Calculated properties

HSE06@PBE run on β-Ge3N4(0001) surface (P63/m), 6.2 Å film finished: ionisation energy = 7.04 eV
PBE+D3(BJ) run on skippenite (Bi2Se2Te) (R-3m), isolated sheet, 3 layers finished: ionisation energy = 5.46 eV
DFT-r2SCAN run on HfSiC2(11-20) surface (R3m), 9.9 Å film finished: ionisation energy = 3.80 eV
DFT-PBEsol run on AlScN2(11-20) surface (R-3m), 6.1 Å film finished: ionisation energy = 3.86 eV
DFT-PBEsol run on AlYO3(11-20) surface (R-3c), 7.9 Å film finished: ionisation energy = 6.50 eV
DFT-r2SCAN run on antifluorite Li2Se(110) surface, 4.3 Å film finished: ionisation energy = 5.43 eV
DFT-PBE run on hexagonal diamond Si (P63/mmc), (10-10) surface, 13.3 Å film, hydrogen-capped finished: ionisation energy = 4.53 eV
DFT-PBEsol run on wurtzite MgSe(11-20) surface (P63mc), 10.5 Å film finished: ionisation energy = 6.27 eV
PW91 run on alpha-quartz SiO2(0001) surface (P3221), 10.9 Å film finished: ionisation energy = 8.16 eV; vs lab value: SiO2 (amorphous): ionisation energy 9.4 eV
SCAN run on AlBP2, isolated sheet finished: ionisation energy = 5.46 eV
DFT-PBE run on Al2NP(11-20) surface (R3m), 6.9 Å film finished: ionisation energy = 5.26 eV
rev-vdW-DF2 run on β-V2O5, isolated sheet, 2 layers finished: ionisation energy = 9.03 eV
DFT-PBE run on Al2AsSb (P3m1), (11-20) surface, 8.4 Å film finished: ionisation energy = 5.22 eV
HSE06@PBE run on InGaO3 (R-3), (0001) surface, 9.4 Å film finished: ionisation energy = 7.66 eV
DFT-PBE run on Cd4MgSTe4(010) surface (Cm), 4.6 Å film finished: ionisation energy = 5.63 eV
DFT-PBEsol run on V2YLaO8(100) surface (I-4m2), 3.6 Å film finished: ionisation energy = 6.89 eV
DFT-HSE06 run on ZrHfS4 (C2/m), isolated sheet, 2 layers finished: ionisation energy = 6.90 eV
PBE+D3(BJ) run on InGaSeTe (R3m), sheet, 1 layer (remark: doubtful) finished: ionisation energy = 4.89 eV
WC run on PbSbS2Br (C2/m), (100) surface, 13.7 Å film finished: ionisation energy = 5.14 eV
DFT-PBEsol run on α-Li3N(10-10) surface, 12.5 Å film finished: ionisation energy = 2.83 eV
RPBE run on AlN, sheet finished: ionisation energy = 5.19 eV
DFT (LDA) run on ZnSrBaAs2(11-20) surface (P3m1), 6.6 Å film finished: ionisation energy = 3.61 eV
DFT-PBE run on 2H-WTe2, isolated sheet, 1 layer finished: ionisation energy = 4.76 eV
DFT-PBE run on HgMn2S3(100) surface (Imm2), 4.1 Å film finished: ionisation energy = 4.57 eV